First-principles data

CrKO2 (space group P6_3/mmc, hexagonal) | r²SCAN+U | abs(CQ) for Cr 4.73 MHz | Cr NQR frequency ν_NQR (highest line) 2.37 MHz | main component Vzz of the EFG tensor at O -2.32 ×10²¹ V/m² | (Vxx − Vyy)/Vzz at the O site 0.05 | abs(CQ) for O 1.43 MHz | O NQR frequency ν_NQR (highest line) 0.430 MHz
KCa3RhO6 (space group R-3c) | r²SCAN | abs(CQ) for O 5.44 MHz | O NQR frequency ν_NQR (highest line) 1.56 MHz
Ga2InPt8 (space group C2/m, monoclinic) | r²SCAN | abs(CQ) for Ga 22.0 MHz | Ga NQR frequency ν_NQR (highest line) 11.9 MHz
AgMg2Sr (space group Cmcm, orthorhombic) | r²SCAN | abs(CQ) for Mg 3.50 MHz | Mg NQR frequency ν_NQR (highest line) 0.939 MHz | main component Vzz of the EFG tensor at Ag 7.96 ×10²¹ V/m² | (Vxx − Vyy)/Vzz at the Ag site 0.67
BaLa2Sc2O7 (space group P42/mnm) | r²SCAN | abs(CQ) for La 46.9 MHz | La NQR frequency ν_NQR (highest line) 9.01 MHz | main component Vzz of the EFG tensor at Sc 2.53 ×10²¹ V/m² | (Vxx − Vyy)/Vzz at the Sc site 0.34 | abs(CQ) for Sc 13.5 MHz | Sc NQR frequency ν_NQR (highest line) 2.85 MHz
Ga7CuSr2 (space group P-4m2, tetragonal) | r²SCAN | abs(CQ) for Cu 11.4 MHz | Cu NQR frequency ν_NQR (highest line) 5.69 MHz
Nb2Ti (space group I4/mmm, tetragonal) | r²SCAN | abs(CQ) for Nb 2.71 MHz | Nb NQR frequency ν_NQR (highest line) 0.452 MHz
PdNb14Ta (space group Cmmm, orthorhombic) | r²SCAN | abs(CQ) for Pd 50.8 MHz | Pd NQR frequency ν_NQR (highest line) 15.0 MHz
BaZnP (space group C2/m) | r²SCAN+rVV10 | abs(CQ) for Zn 43.3 MHz | Zn NQR frequency ν_NQR (highest line) 13.0 MHz | main component Vzz of the EFG tensor at P 2.76 ×10²¹ V/m² | (Vxx − Vyy)/Vzz at the P site 0.09
GaPdSr4 (space group C2/c, monoclinic) | r²SCAN | abs(CQ) for Ga 24.4 MHz | Ga NQR frequency ν_NQR (highest line) 12.2 MHz
Ba2ZnAsP (space group Pmmn) | r²SCAN+rVV10 | abs(CQ) for Zn 36.8 MHz | Zn NQR frequency ν_NQR (highest line) 11.0 MHz | main component Vzz of the EFG tensor at As 11.9 ×10²¹ V/m² | (Vxx − Vyy)/Vzz at the As site 0.58 | abs(CQ) for As 89.3 MHz | As NQR frequency ν_NQR (highest line) 47.0 MHz
MgNaTeI (space group P3m1, trigonal) | r²SCAN+rVV10 | abs(CQ) for I 368 MHz | I NQR frequency ν_NQR (highest line) 110 MHz
C14H10Br2Cu2N4 (space group C2/c, monoclinic) | r²SCAN+rVV10 | abs(CQ) for Br 152 MHz | Br NQR frequency ν_NQR (highest line) 82.1 MHz
Sn2Al3PtMg3 (space group P-62m, hexagonal) | r²SCAN | abs(CQ) for Al 6.91 MHz | Al NQR frequency ν_NQR (highest line) 1.96 MHz | main component Vzz of the EFG tensor at Sn 2.58 ×10²¹ V/m² | (Vxx − Vyy)/Vzz at the Sn site 0.00
In2Ni2Sc (space group P-3m1, trigonal) | r²SCAN | abs(CQ) for In 227 MHz | In NQR frequency ν_NQR (highest line) 37.8 MHz
InNiMg2 (space group P6_3/mmc, hexagonal) | r²SCAN | abs(CQ) for Ni 1.80 MHz | Ni NQR frequency ν_NQR (highest line) 0.898 MHz | main component Vzz of the EFG tensor at In 22.7 ×10²¹ V/m² | (Vxx − Vyy)/Vzz at the In site 0.00 | abs(CQ) for In 423 MHz | In NQR frequency ν_NQR (highest line) 70.5 MHz
Rh7Zr4Ge6 (space group Im-3m, cubic) | r²SCAN | abs(CQ) for Ge 14.8 MHz | Ge NQR frequency ν_NQR (highest line) 2.47 MHz
YLaBa3S6 (space group R-3c, rhombohedral) | r²SCAN+rVV10 | abs(CQ) for La 83.2 MHz | La NQR frequency ν_NQR (highest line) 17.8 MHz | main component Vzz of the EFG tensor at Y -2.59 ×10²¹ V/m² | (Vxx − Vyy)/Vzz at the Y site 0.00 | main component Vzz of the EFG tensor at S -1.35 ×10²¹ V/m² | (Vxx − Vyy)/Vzz at the S site 0.71
Co3NiSi4 (space group R3) | r²SCAN | abs(CQ) for Ni 2.78 MHz | Ni NQR frequency ν_NQR (highest line) 1.39 MHz
TiCs2SeS2 (space group Cmcm, orthorhombic) | r²SCAN+rVV10 | abs(CQ) for Ti 14.7 MHz | Ti NQR frequency ν_NQR (highest line) 3.06 MHz | main component Vzz of the EFG tensor at Se -0.73 ×10²¹ V/m² | (Vxx − Vyy)/Vzz at the Se site 0.19 | main component Vzz of the EFG tensor at S -1.85 ×10²¹ V/m² | (Vxx − Vyy)/Vzz at the S site 0.91
Ga2H3P3O9 (space group P6_3/m, hexagonal) | r²SCAN | abs(CQ) for H 0.124 MHz | H NQR frequency ν_NQR (highest line) 0.093 MHz | main component Vzz of the EFG tensor at P -2.99 ×10²¹ V/m² | (Vxx − Vyy)/Vzz at the P site 0.43
Ga2Ag5Mg (space group I4/mmm, tetragonal) | r²SCAN | abs(CQ) for Ga 11.4 MHz | Ga NQR frequency ν_NQR (highest line) 5.87 MHz
ordered Mg0.5Zn0.5 (space group Cmmm, orthorhombic) | r²SCAN | abs(CQ) for Zn 6.50 MHz | Zn NQR frequency ν_NQR (highest line) 1.92 MHz
2H-LiTaS2 (space group P63/mmc) | r²SCAN | abs(CQ) for Ta 502 MHz | Ta NQR frequency ν_NQR (highest line) 108 MHz | main component Vzz of the EFG tensor at S -1.54 ×10²¹ V/m² | (Vxx − Vyy)/Vzz at the S site 0.00 | abs(CQ) for S 2.59 MHz | S NQR frequency ν_NQR (highest line) 1.30 MHz